Calculations on an S atom (in C2H5S; bonded to C, and to Zn of the surface; accepting an H bond from O) of reacted EtSH (split into C2H5S (on Zn) and H (on O)) on clean wurtzite ZnO(10-10) (surface concentration Γ = 0.75 nm⁻²) with r2SCAN ΔSCF on r2SCAN+rVV10 geometries (remark: its lab check passed, but had no case like this; other products may be lower) yield a S 2p3/2 binding energy (referenced to the vacuum level of the adsorbate-free surface, calibrated to one measured line) of 166.65 eV. Calculations on an O vacancy with added 2 H near the interface of amorphous HfO2 on amorphous Al2O3 (0.1 Å into the amorphous Al2O3 from interface 1) with r2SCAN (remark: one site in one model; includes a wider rearrangement of the stack; not checked against measurements) yield an energy gained by binding 2 separate interstitial H atoms from 4.6 Å into a-Al2O3 (positive if bound), E_F at the bottom of the a-HfO2 conduction band of 0.58 eV. With PBEsol ΔSCF on r2SCAN+rVV10 geometries, we obtain for a C atom (bonded to 2 H and C, and to Hf of the surface) of intact adsorbed AlEt3 on fluorinated monoclinic HfO2(-111), with 18.3 F per nm² (coverage 0.76 per nm²) (remark: not checked against measurements; the surface is metastable, as it has a lower form; partly dissociated, with a bond stretched by over 18%; a bond of the surface opens) a ΔBE(C 1s) vs. C bonded to 2 H, C and Al in AlEt3(g) of 0.79 eV. With r2SCAN, we obtain for an extra In atom in amorphous TiO2 (charge +3, mean over cells) (remark: a learned potential made the glass) a q_Bader(In) at the migration saddle of 2.00 e, a total magnetization at the diffusion saddle point of 0.0 μ_B, a distance between In and the closest neighboring atom in the activated state of migration of 2.03 angstrom and a strain energy of the amorphous host at the migration saddle point of 5.02 eV. Calculations on the Ru_Cu-O_i pair in CuAl2 (copper dialuminide) [#140] (θ phase, supercell of 96 sites, pair separation 5.71 Å, no common host neighbour, O coordinated by 4 Al) with RPBE on rescaled r2SCAN geometries (remark: not checked against measurements; may not be converged with the k-mesh) yield an E_b (positive if bound) of 0.015 eV. Calculations on the fragmentation of adsorbed Al(CH2CHCH2)(C2H5)2 into Al(C2H5)2 and CH2CHCH2 adspecies on Al-terminated NiAl(100) with r2SCAN+rVV10//rev-vdW-DF2 (remark: this method puts whole depositions too far uphill) yield a ΔE of reaction with adsorbates at infinite separation of -0.66 eV. With transition-state theory on rev-vdW-DF2//r2SCAN+rVV10, we obtain for the reaction Si-H* + ZnEt2 → Si-ZnEt* + C2H6 (ligand exchange on a hydrogen-ended surface) on 4H-SiC(0001) with one hydrogen atom on every top Si atom (lateral cell size 0.98 nm²) (remark: not checked against measurements; on the hexagonally stacked one of this polytype's two terraces) a log10(k/s⁻¹) from the adsorbed state at 300 °C of -1.6 and a log10(k/s⁻¹) from the adsorbed state at 400 °C of 0.6. With PBEsol, we obtain for the step running along the [010] direction on the (100) facet of Ni (nickel) [#225] (non-reconstructed (501) vicinal slab, 1 ML step height, 8.7 Å terrace width) a decrease in step formation energy per step period upon structural relaxation of 58 meV, a number of extra broken bonds per step period relative to the terraces (2.94 Å cutoff) of 2, a repeat distance along the step of 3.46 angstrom and a ledge height of 1.73 angstrom. Calculations on Si on C's site near the interface of nitrided SiO2 on the polar faces of 4H-SiC (3.1 Å into the 4H-SiC from interface 2, the C face, (000-1), of 4H-SiC against nitrided SiO2, at a site bonded to 4 Si) with HSE06 (remark: one site in one model; not converged with the cell's size; this method missed its lab check) yield a Fermi level above the 4H-SiC VBM at which charge states +1 and 0 have equal formation energy of 0.40 eV, an E_CBM − ε(+1/0) in 4H-SiC of 2.73 eV, an E(+1/0) − E_V, with E_V of amorphous SiO2 of 2.71 eV and a (+1/0) charge transition level below the CBM of amorphous SiO2 of 4.77 eV. Calculations on the first intermediate in the aqueous cleavage of the Si-O bond of Si(C6H5)(OH)2-OSiH3 (a cluster model of a low-k film or a silane's monolayer) by HF with H3O⁺ (3 further explicit waters, etchant at 1 mol/L, its parts already together, associative path; at this point: adduct) with B3LYP-D4/C-PCM yield an interatomic distance r(Si-O) for the bond to the departing group of 1.649 angstrom, a length of the new Si-F bond of 1.706 angstrom and an angle θ between the newly formed bond and the bond to the leaving group (LG) of 94 degrees. With rev-vdW-DF2//r2SCAN+rVV10, we obtain for the etch step (*O)SiF3 + ClF3(g) → *OClF2 + SiF4(g) (ClF3 breaking the last Si-O back bond; once the site has reacted with 1 HF) on α-quartz SiO2(0001) slab terminated with 9.7 fluorine atoms per nm² (1.44 nm² slab model) (remark: r2SCAN+rVV10 missed its lab check on barriers; a higher saddle may lie on the way; a lower path may exist; the saddle covers only a later part of the step; the saddle covers only part of the step) a reverse barrier from the adsorbed products of 1.69 eV. With HSE06, we obtain for the nitrogen vacancy with an added fluorine atom near the interface of Al2O3 deposited on Al0.25Ga0.75N(0001) (at a depth of 1.5 Å in Al0.25Ga0.75N, measured from interface 1 between its Ga face (0001) and Al2O3) (remark: one site in one model) a net spin polarization N↑ − N↓ in charge state +2 of 0.00 μ_B, a distance from the F atom to its nearest bonded neighbor, Al, in the +2 charge state of 1.914 angstrom and a Q(F) from IAO analysis, charge state +2 of -0.46 e. With a mean-field microkinetic model on rev-vdW-DF2 (worse than guessing on published processes), we obtain for thermal ALD of Ru on Ru(10-11) from Ru(Me-amd)2(CO)2, then O2, then H2 (doses: 10 Pa for 2 s then 100 Pa for 10 s then 100 Pa for 10 s, with 5 s purges, Me-amd: N,N'-dimethylacetamidinate) (remark: this model missed its lab check; the precursor already loosens a ligand as it lands; the model has no sink for the precursor's carbon, so any that stays limits growth; saturation is unsure, as dense layers rebuild the surface; self-limited growth) a net Ru deposition per ALD cycle at 200 °C of 2.9 atoms/nm², a net Ru deposition per ALD cycle at 300 °C of 3.8 atoms/nm² and a net Ru deposition per ALD cycle at 400 °C of 3.7 atoms/nm². Calculations on the reaction Se-Se + H2O → Se-OH + H-Se of one molecule with one Se-Se bond in As2Se3 (amorphous) (at one 2.36 Å bond picked for a low product, with the attacked Se bonded to 1 Se and 1 As, and the leaving Se to 1 Se and 1 As at an angle of 108° to the bond) with r2SCAN on r2SCAN+rVV10 geometries (remark: the same calculation in r2SCAN+rVV10 missed its lab check on reaction energies; a learned potential made the glass) yield a Δ_rE relative to the infinitely separated molecule and glass, negative if exoergic of 1.10 eV. With transition-state theory on r2SCAN+rVV10, we obtain for one Si atom on suspended 1H-MoS2 monolayer with a closest-spaced top–bottom pair of S vacancies (remark: not checked against measurements; bonds of the sheet break open; only between two bound sites, not for getting free; assumes that the spin changes freely; rough, by a factor of ten or more; no tunnelling) a base-10 logarithm of the through-sheet barrier-crossing rate in s⁻¹ (from the landing position, 25 °C) of -29.0, a log10 of the prefactor for crossing the barrier through the sheet in s⁻¹, from where it lands, 25 °C of 12.9, a base-10 logarithm of the through-sheet barrier-crossing rate in s⁻¹ (from the landing position, 400 °C) of -5.7 and a log10 of the prefactor for crossing the barrier through the sheet in s⁻¹, from where it lands, 400 °C of 12.9. With optB86b-vdW, we obtain for a HfSSe (Se-Hf-S from the bottom) on HfS2 bilayer in AbC BcA stacking (stacking listed bottom to top, anions in uppercase, layers strained to a common in-plane lattice constant) (remark: not checked against measurements) a potential step ΔV (upper minus lower vacuum) of 18.7 mV, an ω_shear (rigid layers) of 10.0 cm-1 and an interlayer breathing frequency ω_LB in the rigid-layer model of 29.2 cm-1. With transition-state theory on PBEsol with r2SCAN+rVV10's prefactor, we obtain for a single Sb adatom at an A step (with a square microfacet) of Au(111) (remark: the same calculation in r2SCAN+rVV10 missed its lab check on barriers; only a scale, as the barrier is under 3 kT) a terrace site-to-site jump frequency per path at 400 °C of 1.5e+11 s⁻¹. Calculations on an unsupported (112) film with a thickness of 1.43 nm, made of Pt2Si (diplatinum silicide) [#139] (at 300 K, for charge transport in the [1-10] direction in a slab of 7 atomic planes) with r2SCAN (remark: not checked against measurements) yield a G_ball/W of 7.36 G₀/nm, a Sharvin conductance per unit cross section G_Sh/A of 0.400 ×10¹⁵ S/m², a ballistic G/A as a fraction of the bulk value of 0.742 and a conductivity normalised by its bulk value at the same constant τ of 0.451. Calculations on a nearest-neighbor La_Hf–Ti_Hf pair in hafnon (hafnium orthosilicate) (ground-state structure at each charge state q) with DD-r2SCAN (remark: the supercell may bias an open shell's anisotropy; not checked against measurements) yield a P_min (q = +1, E_F at VBM), lowest principal value of the elastic dipole tensor P_ij (P > 0 for expansion) of 15.9 eV, a middle principal elastic dipole moment at charge +1, Fermi level at VBM (sign convention: positive expands the crystal) of 17.5 eV and a P_max(q = +1, E_F = E_VBM), largest eigenvalue of the elastic dipole tensor (positive = expansion) of 28.3 eV. Calculations on an O atom (bonded to 3 Ga; 3.59 Å from the defect) at an O vacancy holding one H (charge +1; as H on metal; the missing O was bonded to 1 In, 1 Ga and 1 Zn; nearest metals Ga at 2.1 Å, Zn at 2.1 Å, In at 2.7 Å, Ga at 2.7 Å and Zn at 3.1 Å) in amorphous 1:4:1 indium-gallium-zinc oxide with HSE06 on r2SCAN geometries (remark: such values missed their lab check; a learned potential made the glass) yield a NQCC C_Q for ¹⁷O of 4.65 MHz. Calculations on a Mo_Ti center in antiferrodistortive strontium titanium oxide (charge +1, spin 1/2, about C1 symmetry, nucleus: O with 1 Ti at 1.91 Å, 1 Mo at 2.02 Å and 2 Sr at 2.71 to 2.74 Å, 2.02 Å from the atom with the most spin) with PBEsol on HSE06 geometries (remark: some of the distortion may be the host's own) yield a Fermi contact hyperfine coupling a_iso of ¹⁷O of 3.00 MHz, an anisotropic ¹⁷O hyperfine coupling constant b (A∥ = a + 2b) of -2.47 MHz, an electric quadrupole interaction constant eQV_zz/h of O-17 of -1.20 MHz and a spin-up minus spin-down electron count in the atom's Voronoi cell of 0.028 electrons. With r2SCAN on HSE06 geometries, we obtain for Ir on Al's site in α-Al2O3 [R-3c] (charge -3, spin 1/2, about C1 symmetry, nucleus: Al with 3 O at 1.79 to 1.81 Å, 2.34 Å from the atom with the most spin) (remark: this charge is never the stable one; the sign means little, as η is near 1) a ²⁷Al C_Q of 4.19 MHz. Calculations on an interstitial W atom in amorphous hydrogenated silicon carbonitride, a-SiCN:H, containing 39 at.% H (charge: 0, configurational average over supercells) with PBEsol on r2SCAN geometries (remark: not checked against measurements; the glass is a bond-switching model; an electronic state is unsure; a saddle is unconfirmed; a lower path may be missing; charge or spin leaves the guest in some cells) yield an activation barrier for moving 10 Å from the ground-state site of 6.58 eV. Calculations on Mo_Si-V_Si pair in MoSi2 (moly disilicide) [#139] with RPBE (remark: the same calculation in r2SCAN missed its lab check on diffusion in compounds; uses lower magnetic states in which it wasn't relaxed) yield a migration barrier perpendicular to the c axis of 1.18 eV. With PBEsol at r2SCAN's lattice, we obtain for a nearest-neighbor Ge_Y–Si_Y pair in cubic yttrium(III) oxide (charge -2, C1 symmetry, local vibrational mode: the 3rd highest of 3, mainly a stretch of O-Si) (remark: its lab check passed, but had no case like this) an ω_harm of 678 cm-1. Calculations on the ligand transfer O* + CCl4 → O-CCl3* + Cl*, which hands Cl to a top Ti atom (originally bonded to 5 O) on bare anatase TiO2(101) (1.55 nm² cell) with RPBE//r2SCAN+rVV10 (remark: not checked against measurements) yield a binding energy of the reactant on the surface before reaction (negative if bound) of 0.37 eV and a reaction energy relative to the separated reactants of -0.13 eV. Calculations on a Zn atom (neighbours O at 1.92, 1.96 and 1.99 Å; H at 1.65 Å; nearest metal Zn at 2.59 Å; 1.65 Å from the defect) at interstitial H (charge -1; as H on metal; nearest metals Zn at 1.6 Å, Zn at 1.7 Å, Ga at 2.5 Å, Zn at 2.5 Å and Ga at 3.0 Å) in amorphous In-Ga-Zn oxide (In:Ga:Zn = 2:1:3) with LAK on r2SCAN geometries (remark: such values missed their lab check; a learned potential made the glass; usually not the lowest form at this charge) yield a C_Q(⁶⁷Zn) of 18.7 MHz and a quadrupolar asymmetry of 0.42. Calculations on a Ti_i center in cubic scandium(III) oxide with r2SCAN (remark: the spin is unsure; a lower state may be missing) yield an unpaired electron count at charge +4 of 0.0, an unpaired electron count at charge +3 of 1, an unpaired electron count at charge +2 of 2, an unpaired electron count at charge 0 of 0.0, an unpaired electron count at charge -1 of 1 and an unpaired electron count at charge -2 of 0.0. With r2SCAN, we obtain for nitrogen substituting for oxygen in amorphous gallium zinc oxide with Ga:Zn = 1:1 (O site, originally CN = 3 with r(O–Ga) = 1.86, 1.87 Å and r(O–Zn) = 1.93 Å, E_C − E_F = 0, w.r.t. ½N2 and ½O2) (remark: a learned potential made the glass; not checked against measurements, and a related check on crystals missed; one site in one model) a defect formation energy E^f[X^q] for q = -1 of 3.52 eV. Calculations on GaSb (F-43m) with Si replacing 3.12% of the Sb atoms (5.5×10²⁰ cm⁻³) (ordered neutral dopants, r2SCAN+rVV10 lattice parameters of the pristine host, spin-orbit coupling neglected) with LAK on r2SCAN geometries (remark: the same calculation in HSE06 missed its lab check) yield a calculated ΔE_g (undoped host, same hole density, jellium background) of -0.005 eV, an optical bandgap increase of the undoped host with as many holes in a homogeneous neutralizing background of 0.466 eV, an optical effective mass of the undoped host with the same number of holes in a jellium background of 0.326 m₀ and an unscreened plasmon energy of the undoped host at matched hole density in a homogeneous neutralizing background of 1.52 eV. Calculations on a nearest-neighbor Ga_Si–Mn_i pair in Si (elemental silicon) (charge 0, spin 2, about Cs symmetry, nucleus: Mn with 9 Si at 2.45 to 2.80 Å and 1 Ga at 2.49 Å, part of the defect and with the most spin) with DD-PBE0 on HSE06 geometries yield a spin-up minus spin-down electron count in the atom's Voronoi cell of 3.527 electrons. Calculations on the reaction Si3H8* → SiH3SiH2* + SiH3* on Si-terminated TaSi2(10-12) precovered with 7.9 CH3 per nm² (1.53 nm² cell) with rev-vdW-DF2 (remark: this method missed its lab check on clean surfaces' barriers; the layer has a lower arrangement that the search missed; the surface itself rearranges; counts from the reactant's rearranged layer; the top may be too high, as its layer is in a higher form than the reactant's; any barrier to entering the layer is left out; further bonds break past the saddle) yield a transition-state energy referenced to the vapor-phase reactant of 0.65 eV.